Within DFT-HSE06, a complex of Al on the Si site and B on the Si site in 3C-SiC (space group F$\bar{4}$3m, cubic) (3C polytype, charge -1, spin 1/2, about Cs symmetry, nucleus: C with 3 Si at 1.85 to 1.86 Å and 1 Al at 1.96 Å, 3.28 Å from the atom with the most spin, mean of 2 alike) is found to have a principal ¹³C hyperfine value (smallest in size) of 1.58 MHz, a principal ¹³C hyperfine value (middle in size) of 1.66 MHz, a principal ¹³C hyperfine value (largest in size) of 12.6 MHz and a core-polarization part of the isotropic ¹³C hyperfine coupling of -3.88 MHz.
Within DFT-HSE06, a substitutional Ni dopant in diamond (C) (charge -2, spin 1, about C3v symmetry, nucleus: C with 4 C at 1.52 to 1.55 Å, 3.97 Å from the atom with the most spin, mean of 3 alike) is found to have a principal ¹³C hyperfine value (smallest in size) of 4.58 MHz, a principal ¹³C hyperfine value (middle in size) of 4.66 MHz, a principal ¹³C hyperfine value (largest in size) of 6.57 MHz and a core-polarization part of the isotropic ¹³C hyperfine coupling of -0.46 MHz.